ZrNi3Zn2 in P-3m1 by AM05 -> electronic DOS in a window of about ±0.4 eV centered on the Fermi energy 0.645 states/eV per atom
RuPt8 in I4/mmm, Pd substituting for Pt (next to 10 Pt and 2 Ru), 1 in 24 by r²SCAN -> electronic DOS in a window of about ±0.4 eV centered on the Fermi energy 1.467 states/eV per atom
tetragonal Y3Si2 in P4/mbm, La at the Y position (La_Y) (4-fold site), on 1 of 18 sublattice sites by LDA -> electronic DOS in a window of about ±0.4 eV centered on the Fermi energy 0.855 states/eV per atom
SnGe9 in Cm by PBEsol -> electronic DOS in a window of about ±0.4 eV centered on the Fermi energy 0.055 states/eV per atom
Mg7Sb in P-6m2, Ag substituting for Mg (site 2 of 3), 1 in 42 by HSE06 (remark: doubtful) -> electronic DOS in a window of about ±0.4 eV centered on the Fermi energy 0.309 states/eV per atom
PtAg3 in P-6m2 by r²SCAN+D3(BJ)-ATM+SOC -> electronic DOS in a window of about ±0.4 eV centered on the Fermi energy 0.335 states/eV per atom
tetragonal Rh5Ge7 in I4mm, Pb at the Ge position (Pb_Ge) (site 1 of 3), on 1 of 21 sublattice sites by PBEsol -> electronic DOS in a window of about ±0.4 eV centered on the Fermi energy 0.408 states/eV per atom
B2 PdCu in Pm-3m, Ga substituting for Cu, 12.5% Ga by LDA -> electronic DOS in a window of about ±0.4 eV centered on the Fermi energy 0.463 states/eV per atom